HSE06 on r²SCAN geometries gives an O atom (bonded to 1 In, 2 Ga and 1 Zn; 2.87 Å from the defect) at an O vacancy holding one H (charge +1; as H on metal; the missing O was bonded to 2 In and 1 Ga; nearest metals Ga at 1.8 Å, In at 2.0 Å, In at 2.4 Å, Zn at 3.2 Å and Zn at 3.3 Å) in a-InGaZnO4 model prepared by cooling at 3 K/ps (remark: such values missed their lab check; a learned potential made the glass) an oxygen-17 quadrupolar coupling C_Q of -0.92 MHz.